According to r2SCAN+rVV10, the reaction Y(MeCp)3 → Y(MeCp)2* + MeCp* (Y(MeCp)3 = tris(methylcyclopentadienyl)yttrium) at a full inhibitor layer of aniline (bound by aniline → C6H6N* + ½ H2; 4.5 per nm²) on clean TiN(100) (1.78 nm² periodic slab model) (remark: not checked against measurements; a surface atom is drawn up, over an unknown barrier; from a constrained structure, not a true saddle; its electronic state is in doubt) has a transition-state energy (relative to the separated reactants) of 4.59 eV, an activation barrier (from the adsorbed state) of 5.15 eV and a shift of the transition-state energy by the inhibitor (inhibited less uninhibited surface, each at its best site) of 5.22 eV.
According to rev-vdW-DF2//r2SCAN+rVV10, the reaction [C2H3O2]* + CoCp(CO)2 → [C2H3O2]Co(C5H5)(CO)* + CO (CoCp(CO)2 = dicarbonyl(cyclopentadienyl)cobalt) at a full inhibitor layer of acetic acid (bound by AcOH + OH* → C2H3O2* + H2O; 0.7 per nm²) on methylated amorphous SiO2 with 2.8 Si-CH3/nm² and 1.4 OH/nm² (model of SiOCH) (1.45 nm² periodic slab model) (remark: not checked against measurements; one patch of a glass that a learned potential made; the slab may have a lower form) has a transition-state energy (relative to the separated reactants) of 1.64 eV, an activation barrier (from the adsorbed state) of 2.22 eV, a reaction energy (from the separated reactants to the adsorbed products) of 1.20 eV and a reaction energy (from the separated reactants to the separated products) of 1.41 eV.
At the transition-state theory on HSE06-D3(BJ)//r2SCAN+rVV10 level, the reaction O-H* + HfCp(OMe)3 → O-Hf(C5H5)(OMe)2* + MeOH (HfCp(OMe)3 = (cyclopentadienyl)trimethoxohafnium) at a full inhibitor layer of butanethiol (bound by BuSH + OH* → C4H9S* + H2O; 3.3 per nm²) on amorphous HfO2 film surface with an areal OH density of 6.7/nm² (1.19 nm² slab cell, gas phase at 10 Pa) (remark: not checked against measurements; a surface atom is drawn up, over an unknown barrier; an unconfirmed saddle; one patch of a glass that a learned potential made; with estimated vibrations) shows a log10 of the net rate per site in s⁻¹, ignoring competing reactions (150 °C) of -10.7, a log10 of the net rate per site in s⁻¹, ignoring competing reactions (250 °C) of -10.0 and a log10 of the net rate per site in s⁻¹, ignoring competing reactions (350 °C) of -9.5.
At the transition-state theory on rev-vdW-DF2//r2SCAN+rVV10 level, MoO2Cl2 adsorbed on a full inhibitor layer of butanal (bound by butanal → C4H7O* + ½ H2; 3.8 per nm²) on bare Ru(0001) surface (1.57 nm² slab cell, gas phase at 10 Pa) (remark: not checked against measurements; with estimated vibrations) shows a log10 of the equilibrium fractional coverage by the intact molecule, ignoring reactions (400 °C) of -5.1.